When Ti2GeSi [P21/m] is calculated with r²SCAN, the bulk modulus B_0 is 145 GPa.
We ran r²SCAN on Y2ReAl3 [R-3m] and found that its bulk modulus B_0 is 112 GPa.
We ran r²SCAN on Sr3ZnAl4 [Pmmn] and found that its bulk modulus B_0 is 38 GPa.
We ran r²SCAN on Nb4Ru [C2/m] and found that its bulk modulus B_0 is 202 GPa.